Computed values

r²SCAN+rVV10 run on imidazole adsorbed on W(110), with half a layer of O in threefold hollows (2×1), coverage 0.88 per nm², intact (remark: at best metastable, as a reacted form is lower in r2SCAN+rVV10) finished: shortest bond length between an N atom of the adsorbate and an W atom of the surface = 2.25 Å, maximum adsorption-induced C–N bond length change = -0.019 Å